First-principles data

V2Ir3Zn (space group P4/mmm), Cu substituting for Zn, 1 in 4 by r2SCAN+D3(BJ) → substitution energy 0.79 eV
rhombohedral beta-CuCNS, Cu-site vanadium, doped with 6.25% vanadium by PBEsol+SOC → net spin moment of the cell 4.001 μB, largest spin moment on one atom 2.713 μB, largest orbital moment on one atom, in size 0.138 μB
orthorhombic Sr8S2TeSe5 (space group Immm) by DFT-HSE06 → mean distance from Te to its 6 nearest neighbours 3.231 Å
Ta3PbS6 (space group P63/mcm), Nb substituting for Ta (site 1 of 2), 1 in 12 by DFT-r2SCAN → density of states within about 0.4 eV of the Fermi level 0.299 states/eV per atom
LiAlSe2 (space group Pna21), (010) surface, 4.1 Å film by optB88-vdW (remark: doubtful: it includes the strain energy of another functional's geometry) → surface energy 0.43 J/m²
AgHg2GaSe3S (space group Cm) by DFT-PBEsol → formation energy -0.31 eV per atom
monoclinic Ca3Pt6B2Si (space group C2/m), neutral B interstitial, 36-atom host supercell by N12 → density of states within about 0.4 eV of the Fermi level 0.342 states/eV per atom
cubic elemental silver (Ag) (space group Fm-3m), (311)-oriented surface, d_slab = 4.9 Å by EAM (force field) → surface energy 0.75 J/m²; vs measured: Ag (Fm-3m): mean surface energy = 1.14 J/m² (crystal-vapor)
monoclinic tungsten diarsenide (WAs2) (space group C2/m), W-site Zn, 1/12 substitution by DFT-PBEsol → substitution energy 1.18 eV
full-Heusler MnPd2Sn, (110)-oriented surface, d_slab = 6.7 Å by DFT-PBEsol → surface energy 1.25 J/m²
orthorhombic Sn3Si4Ge7 (space group Imm2), neutral Ge-on-Si antisite defect (site 1 of 4), 28-atom host supercell by DFT-HSE06 → calculated widest gap near the Fermi level 0.484 eV, calculated gap between filled and empty levels 0.484 eV
orthorhombic In4AlP3Sb2 (space group Imm2) by PET-MAD-S 1.6 (machine-learned potential) → volume 28.0 Å³ per atom